First-principles data

rhombohedral Ge1 Se1 Sn4 Te4 [R3m]; SevenNet-0 (machine-learned potential) (remark: without LO-TO splitting); maximum zone-center phonon frequency (no LO-TO splitting): 156 cm-1
tetragonal Cl4 Zr1 [I-42m], at 8 GPa; DFT-LDA (remark: without LO-TO splitting); maximum zone-center phonon frequency (no LO-TO splitting): 454 cm-1
trigonal Se1 Tl2 [P-3m1]; r2SCAN meta-GGA (remark: without LO-TO splitting); maximum zone-center phonon frequency (no LO-TO splitting): 105 cm-1
HfMo3N4 [I4/mmm]; MACE-MPA-0 (machine-learned potential) (remark: without LO-TO splitting); maximum zone-center phonon frequency (no LO-TO splitting): 444 cm-1